Calculated properties

* orthorhombic PtTbC$_2$ (Amm2), uniaxial strain ε = +2% along [100]: PBEsol volume 13.8 Å³ per atom